formula & method & remark & refractive index at 1550 nm \\
\hline
non-crystalline Se0.74Ge0.11S0.09As0.06 & r²SCAN with HSE06's shift & a learned potential made the glass & 2.520 \\
non-crystalline Te0.3As0.26Sb0.24Ge0.2 & r²SCAN with HSE06's shift & a learned potential made the glass & 4.817 \\
amorphous Si6Sb5Te49Se40 & r²SCAN with HSE06's shift & a learned potential made the glass & 4.079 \\
amorphous Si10Te50S40 & r²SCAN with HSE06's shift & a learned potential made the glass & 3.759 \\
non-crystalline germanium-silicon-selenium (50 at.% Ge, 20 at.% Si and 30 at.% Se) & r²SCAN with HSE06's shift & a learned potential made the glass & 3.775 \\
non-crystalline Ge0.37Se0.37Te0.26 & r²SCAN with HSE06's shift & a learned potential made the glass & 3.353 \\
non-crystalline Se0.71Ge0.29 & r²SCAN with HSE06's shift & a learned potential made the glass & 2.397 \\